DFT results

LAK gives diiron phosphide (P-62m) a ΔE_f of -0.12 eV atom⁻¹. Experiment gives it a formation enthalpy of -38.5 kcal/mol (298 K).
PBE0 predicts that GdCd4O(BO3)3 (Cm) has an a of 7.940 angstrom, a b-axis lattice constant of 15.750 angstrom, a c lattice constant of 3.533 angstrom and a unit cell parameter beta of 100.27 °.